compound & space group & case & theory & remark & workfunction [eV] \\
\hline
rhombohedral Co3NiCu3(11-20) surface & R3m & 3.7-Å-thick slab & r2SCAN & - & 4.36 \\
tetragonal Co5BSi2(101) surface & I4/mcm & 7.7-Å-thick slab & r2SCAN & - & 4.56 \\
CaMgYZn & - & (110) slab, approx. thickness 10 Å, Li instead of the outermost Ca & vdW-DF3-opt1 & - & 3.44 \\
tetragonal NbMo2(001) surface & I4/mmm & 14.3-Å-thick slab & LDA & - & 4.21 \\
tetragonal Cu8In(100) surface & I4/mmm & 7.8-Å-thick slab & r2SCAN & doubtful & 4.48 \\
tetragonal Ag4Al3(001) surface & I4/mmm & 13.9-Å-thick slab & TM & - & 4.66 \\
orthorhombic NbW3Mo(010) surface & Fmm2 & 6.7-Å-thick slab & r2SCAN+SOC & - & 4.81 \\
orthorhombic CoSn4(010) surface & Ccce & 5.7-Å-thick slab & r2SCAN & doubtful: this method may have relaxed the cell to another structure than the given one & 4.25 \\